First-principles data

r2SCAN meta-GGA run on hexagonal B2LaNi8Sr (space group P6/mmm) finished: electrons per atom (filled shells, B 2p) = 2.8, band centre from the Fermi level (filled shells, B 2p) = -4.20 eV
r2SCAN meta-GGA run on rhombohedral Co4NiS8V (space group R3m) finished: electron mass (in the ab plane) = 1.2 m_e, electron mass (along c) = 0.76 m_e
r2SCAN meta-GGA run on monoclinic AgAs2CuO6 (space group C2/c) finished: electron mass (at 25° from the normal to the ab plane) = 0.53 m_e, electron mass (along b) = 0.68 m_e, electron mass (at 3° from [10−1]) = 1.1 m_e
r²SCAN+rVV10 run on triclinic C6H8BaO10S2 (space group P-1) finished: theoretical band gap = 3.55 eV
r2SCAN meta-GGA run on Si(CN2)2 (space group Pn-3m) finished: field gradient Vzz (Si) = 0.00 ×10²¹ V/m², field gradient Vzz (C) = -3.18 ×10²¹ V/m², field gradient's asymmetry (C) = 0.00, field gradient Vzz (N) = 4.30 ×10²¹ V/m², field gradient's asymmetry (N) = 0.00, quadrupole coupling size (N) = 2.12 MHz
r²SCAN+U run on monoclinic Cu2MgO8P2 (space group C2) finished: Neel temperature = 8.5 K, mean field temperature = 26 K, Curie Weiss temperature = -11 K
r2SCAN meta-GGA run on orthorhombic Co2Y6Zn (space group Immm) finished: elastic constant (C11) = 85.2 GPa, elastic constant (C12) = 36.1 GPa, elastic constant (C13) = 39.6 GPa, elastic constant (C22) = 79.8 GPa, elastic constant (C23) = 33.5 GPa, elastic constant (C33) = 90.8 GPa
r²SCAN+rVV10 run on rhombohedral ordered Hg0.2Cd0.8Te (space group R3m) finished: shear modulus = 13.5 GPa, Young's modulus = 36.7 GPa, Poisson ratio = 0.36, density = 6.18 g/cm³, hydrostatic bulk modulus = 42.8 GPa, universal anisotropy index = 1.1